| compound | symmetry | case | method | remark | result |
|---|---|---|---|---|---|
| zincblende gallium antimonide | F-43m | Hf(Ga) defect, best-case growth conditions for incorporation, μ_Hf = -1.19 eV and μ_Ga = -0.19 eV with the elemental standard states as zero | r²SCAN+rVV10 with HSE06 band edges | an unsure finite-size correction; the defect may not keep this charge in a larger cell; not checked against measurements | formation energy with Fermi level at valence band top (charge -2) 4.83 eV |
| 4H-SiC | P63mc | N on C's site next to a vacancy of Si, 4H polytype, charge -3, on the Si site with 4 C at 1.88 to 1.89 Å and the C site with 4 Si at 1.88 to 1.90 Å | DFT-r2SCAN | such values missed their lab check | initial-state C 1s binding-energy shift from the perfect crystal (one atom 2.6 Å from the defect's centre, the lower in value of 2 sorts there) -2.87 eV; initial-state C 1s binding-energy shift from the perfect crystal (one atom 2.6 Å from the defect's centre, the higher in value of 2 sorts there) -2.70 eV; initial-state C 1s binding-energy shift from the perfect crystal (one atom 2.7 Å from the defect's centre) -2.85 eV; initial-state C 1s binding-energy shift from the perfect crystal (mean over 2 atoms 3.6 Å from the defect's centre) -0.85 eV; initial-state C 1s binding-energy shift from the perfect crystal (mean over 2 atoms 3.8 Å from the defect's centre) -0.95 eV |
| one gallium atom on a suspended hexagonal BN single layer with one boron monovacancy | - | - | HSE06+rVV10 on r²SCAN+rVV10 geometries | the same calculation in r2SCAN+rVV10 missed its lab check | binding energy (at its deepest site, against the free atom, positive if bound) 9.09 eV; energy relative to the free atom (at the transition state for passing through) -8.70 eV; energy relative to an adatom on the pristine sheet (at its deepest site) -8.78 eV; energy relative to an adatom on the pristine sheet (at the transition state for passing through) -8.40 eV |
| freestanding (001)-oriented tetragonal Hf0.5Zr0.5O2 (P42/nmc) thin film with a thickness of 6 cation layers | - | orientation given in the axes of a 3.6 × 3.6 × 5.2 Å cell, Hf planes alternating with Zr planes, 2 HCl per surface, in-plane cell area 26 Å² | r²SCAN+rVV10 | the same calculation in HSE06 missed its lab check; sensitive to the arrangement of H; the k-mesh can miss a band edge | ionisation energy (from the bulk band edge, mean of both faces) 9.22 eV |
| the reaction MoOCl4* → MoCl4* + O* on Mo(110) precovered with 10.7 O per nm² | - | 1.12 nm² cell | harmonic transition-state theory on r²SCAN+rVV10//rev-vdW-DF2 | the same calculation in rev-vdW-DF2 missed its lab check on clean surfaces' barriers; the layer has a lower arrangement that the search missed; the barrier may be far too high, as the path may not begin at the reactant's lowest pose; the layer rearranges into a higher form than its reference, and a lower one may exist; may be too fast, as any rise to the separated fragments isn't counted | log10 of the reaction probability per collision from the gas (300 °C, if the layer doesn't block it) 0.0 |
| aqueous conversion of [CoF3(OH)(H2O)2]⁻ (octahedral, singlet) to [CoF3(OH)(H2O)]⁻ (trigonal bipyramidal, quintet) | - | balanced with H2O(l) | LC-ωPBE-D3(BJ)/SMD//B3LYP-D4 with no outer waters | not checked against measurements; a species may have a lower form | standard Gibbs energy change at 25 °C -36.6 kJ/mol |
| IGZO | P2/m | (O(i)–H(i)) defect complex, ordered cations, spin moment of 1 μB in the +2 charge state and 0 μB in the +1 charge state, with the +1 state in a metastable geometry | DD-r²SCAN | the pair isn't bound at some charges | mass-weighted displacement ΔQ between the charge states (+2/+1) 4.09 amu^½ Å; largest displacement of an atom between the charge states (+2/+1) 1.07 Å |
| SiH3SiH2 adsorbate on the silicon-terminated (111) face of TiSi2 in the C54 structure | - | - | rev-vdW-DF2 | this method missed its lab check | formation energy (against SiH4(g) and H2(g)) -0.53 eV |
| gas-phase reaction Ir(MeCp)(C2H4)2 → Ir(C2H4)2 + MeCp | - | - | PBE0-D3(BJ) | not checked against measurements | bond dissociation enthalpy at 298 K 347.0 kJ/mol; reaction entropy at 298 K and 1 bar 207 J/(mol K) |
| gas-phase reaction TaCl4(SMe) → TaCl4 + SMe | - | - | a collision-limit estimate on ωB97M(2)//PBE0-D3(BJ) | not checked against measurements | log10 of an upper bound on the high-pressure rate constant in s⁻¹ (200 °C) -11.0; log10 of an upper bound on the high-pressure rate constant in s⁻¹ (300 °C) -5.8; log10 of an upper bound on the high-pressure rate constant in s⁻¹ (400 °C) -2.2 |
| aqueous Ge-O scission with HCl as the etching species (Ge(OH)F2-OGe(OH)3 cluster for GeO2) | - | associative reaction path, 1 M etchant as a preformed complex, 3 added explicit waters | ωB97M-V/SMD//B3LYP-D4 | this method missed its lab check | Gibbs energy of the reactant complex relative to the separated reactants (25 °C) 8.7 kJ/mol; Gibbs energy of the first transition state relative to the separated reactants (Ge-Cl forms, 25 °C) 14.8 kJ/mol; Gibbs energy of the first intermediate relative to the separated reactants (adduct, 25 °C) -15.3 kJ/mol; Gibbs energy of the second transition state relative to the separated reactants (Ge-O forms and H transfer, 25 °C) 10.3 kJ/mol; Gibbs energy of the second intermediate relative to the separated reactants (adduct, 25 °C) -12.3 kJ/mol; Gibbs energy of the third transition state relative to the separated reactants (2 H transfers, 25 °C) 5.3 kJ/mol |
| gas-phase proton-transfer reaction Al(CH3)3 + HCl → Al(CH3)2Cl + CH4 | - | - | transition-state theory with Eckart tunneling on ωB97M-V//ωB97X-D3(BJ) | this method missed its lab check on rates; overstated, as the saddle lies below the reactants | log10 of the reaction probability per collision (100 °C, high-pressure limit) -3.9; log10 of the reaction probability per collision (200 °C, high-pressure limit) -3.8; log10 of the reaction probability per collision (300 °C, high-pressure limit) -3.7; log10 of the reaction probability per collision (400 °C, high-pressure limit) -3.7 |